compound  space group  case  experiment  method  conduction band minimum below the vacuum level [eV]
antipolar orthorhombic HfO₂(001)  -  film 5.0 angstroms in thickness  HfO2 (phase not stated): electron affinity = 2.5 eV  DFT (PBEsol)  4.11
CrBr₃  -  ultrathin sheet  -  WC  4.53
BN  Fmm2  ultrathin sheet, 3L  BN (cubic, F-43m): electron affinity = -0.3 eV  rev-vdW-DF2  2.09
K3GaP2  C2/c  (110) surface, 14.6 Å film  -  optB88-vdW  2.56
ordered Hf₀.₅Zr₀.₅SSe  Cm  ultrathin sheet, 2L  -  PBE+D3(BJ)  5.16
ordered Ge₀.₇₅Si₀.₂₅(112̄0)  R3m  7.9 Å thick hydrogen-passivated film  -  PBE+D3  3.09
Al3PN2  Cmc21  (110) surface, 5.0 Å film  -  HSE06 hybrid DFT  3.57
CdSb(001)  Pbca  film 4.4 angstroms in thickness  -  DFT (PBE)  3.43